Simulation summary

Calculations on a freestanding (001) thin film (t = 0.6 nm) of PtSi (platinum silicide) [Pnma, #62] (8-atomic-layer slab, both surfaces Si-terminated, unrelaxed spacing of 0.66 Å to the subsurface Pt layer, T = 300 K, transport along [010]) with r²SCAN (remark: not checked against measurements) yield a ballistic Landauer conductance per width of 6.84 G₀/nm, a specific ballistic conductance G_b/A of 0.890 ×10¹⁵ S/m², a ballistic conductance per unit area relative to bulk of 2.07 and a conductivity ratio σ/σ_bulk assuming equal, constant relaxation times of 1.79.
Calculations on a freestanding (110) thin film (t = 0.64 nm) of IrAl [Pm3̄m, #221] (3 layers of atoms, upper face decorated with ordered nitrogen adatoms (7.9 nm⁻²), J ∥ [11̄0], T = 300 K) with PBEsol on rescaled r²SCAN geometries (remark: not checked against measurements) yield a ballistic Landauer conductance per width of 5.70 G₀/nm, a specific ballistic conductance G_b/A of 0.696 ×10¹⁵ S/m², a ballistic conductance per unit area relative to bulk of 2.17, a conductivity ratio σ/σ_bulk assuming equal, constant relaxation times of 1.11 and a fraction of the adsorbate-free film's ballistic conductance along the same lattice direction of 0.805.